DFT results

Ta5Nb2Mn in No. 55 by DFT (r2SCAN) → mean Bader charge (Ta) -0.02 e, mean Bader charge (Nb) 0.23 e, mean Bader charge (Mn) -0.35 e
YSbTe in No. 129 by r2SCAN+rVV10 → mean Bader charge (Y) 1.78 e, mean Bader charge (Sb) -0.56 e, mean Bader charge (Te) -1.22 e